{"formula": "Si on Ti's site in amorphous Ti42Si8N50", "case": "mean over sites", "xc": "r2SCAN meta-GGA", "remark": "not checked against measurements; a learned potential made the glass; sites were chosen for an easy hop of the host's atom", "barrier to hop into a neighbouring Ti vacancy [eV]": 1.25}
{"formula": "pristine TiN(100)", "case": "reaction Ru(dmbd)(CO)3 → Ru(dmbd)(CO)2* + CO* (Ru(dmbd)(CO)3 = tricarbonyl(2,3-dimethylbutadiene)ruthenium) at a full inhibitor layer of ethanol (bound by EtOH → C2H5O* + ½ H2; 6.7 per nm²), 1.78 nm² supercell", "xc": "r2SCAN+rVV10", "remark": "an unconfirmed saddle", "Bader charge of the reacting Ti atom at the transition state [e]": 1.89, "Bader charge of the reacting Ru atom at the transition state [e]": 0.79, "Bader charge of the reacting C atom at the transition state [e]": 1.18}
{"formula": "amorphous Si3N4 bearing fluorine and NH in a rearranged geometry", "case": "recoil ejection of SiF from the surface, COM kick to SiF along the outward normal, 3 Si-N bonds to slab, group's Si at depth 1.49 Å from topmost atom, A_cell = 1.16 nm², T = 0 K", "xc": "PBEsol on r2SCAN geometries", "remark": "not checked against measurements; a learned potential made the glass", "frozen-atom removal energy (to take neutral SiF far away with every atom frozen) [eV]": 12.46}
{"formula": "non-crystalline In–Ga–Zn oxide with [In]:[Ga]:[Zn] = 1:1:2", "case": "O atom (neighbours Ga at 1.86 Å (which has 4 O), Zn at 2.02 Å (4 O), Zn at 2.10 Å (4 O), In at 2.34 Å (5 O); 2.66 Å from the defect) at interstitial H (charge -1; as H on metal; nearest metals Ga at 1.7 Å, In at 1.9 Å, Zn at 2.7 Å, In at 3.1 Å and Zn at 3.2 Å)", "xc": "r2SCAN meta-GGA", "remark": "such values missed their lab check; a learned potential made the glass; usually not the lowest form at this charge; the sign means little, as η is near 1", "quadrupole coupling C_Q of ¹⁷O [MHz]": 2.04, "field-gradient asymmetry η": 0.85}
{"formula": "a 5-atom Ni cluster on α-cristobalite SiO2(101) with 4.9 F per nm²", "case": "lowest form found, unreacted with the surface", "xc": "rev-vdW-DF2", "remark": "the same calculation in r2SCAN+rVV10 missed its lab check; rests on an intact structure that is metastable against reacting with the surface", "energy to split into adsorbed clusters of 3 and 2 atoms [eV]": 3.41}
{"formula": "H interstitial in amorphous In-Ga-O (In:Ga = 3:1)", "case": "number of atoms: 180, sample index: 2", "xc": "HISS", "remark": "a learned potential made the glass; not checked against measurements", "transition level below conduction band (+1/-1, between each charge's most stable site, counting only the hydride at -1) [eV]": -0.72, "transition level below conduction band (+1/-1, between each charge's most stable site) [eV]": -0.47}
{"formula": "amorphous InGaZnO4 (cooled at 3 K/ps)", "case": "Ga atom (neighbours O at 1.86, 1.86 and 1.87 Å; H at 1.54 Å; nearest metal Zn at 2.85 Å; 1.54 Å from the defect) at an O vacancy holding one H (charge -1; as H on metal; the missing O was bonded to 2 Ga and 1 Zn; nearest metals Ga at 1.6 Å, Zn at 1.7 Å, Ga at 2.1 Å, Ga at 3.1 Å and Zn at 3.5 Å)", "xc": "r2SCAN meta-GGA", "remark": "such values missed their lab check; a learned potential made the glass; it may ionize in a larger cell; metals trap two of the electrons, and in HSE06 such forms are almost never as stable as charge +1", "quadrupole coupling C_Q of ⁷¹Ga [MHz]": -22.2, "field-gradient asymmetry η": 0.53}
{"formula": "gas-phase dissociation Ru(CNMe) → Ru + CNMe", "case": "CNMe: methyl isocyanide", "xc": "B2GP-PLYP-D3(BJ)//ωB97X-D3(BJ)", "remark": "not checked against measurements; an atom's spin-orbit lowering may be too small", "bond dissociation energy at 0 K [eV]": 1.99}
{"formula": "Al_Hf substitutional defect in the Ti3AlC(001)/m-HfO2(001)/Ti3AlC(001) heterostructure", "case": "in the m-HfO2 dielectric, 5.2 Å from the terminating plane of the electrode at interface 1, first shell of 7 O, density per area 7.5×10¹³ cm⁻²", "xc": "LAK", "remark": "one site in one model; not checked against measurements", "formation energy at the electrode's Fermi level (against fcc Al and hcp Hf) [eV]": 1.36}
{"formula": "CCOH* → CCO* + H* on Ru(10-15)", "xc": "harmonic transition-state theory on rev-vdW-DF2", "remark": "this method missed its lab check on barriers", "log10 of the forward rate constant in s⁻¹ (200 °C)": 2.9, "log10 of the forward rate constant in s⁻¹ (300 °C)": 4.6, "log10 of the forward rate constant in s⁻¹ (400 °C)": 5.9, "log10 of the backward rate constant in s⁻¹ (300 °C, per site at unit coverages)": 0.5}
{"formula": "amorphous In-Ga-Zn oxide (In:Ga:Zn = 2:1:2)", "case": "O atom (bonded to 3 In and 1 Zn at 1.98 to 2.27 Å), defect-free, quenched sample 1", "xc": "LAK on r2SCAN geometries", "remark": "such values missed their lab check; a learned potential made the glass", "quadrupole coupling C_Q of ¹⁷O [MHz]": 1.21}
{"formula": "Si0.5Ge0.5(100)-(2×1), with one H on each dimer atom, then modified (H replaced by F: 1.6 per nm²)", "case": "recoil ejection of F from the surface, T = 0 K, cell area A = 1.22 nm², outward recoil ⊥ surface, outermost F bound to 1 surface Si", "xc": "r2SCAN+rVV10 on r2SCAN geometries", "remark": "not checked against measurements", "frozen-atom removal energy (to take neutral F far away with every atom frozen) [eV]": 5.89}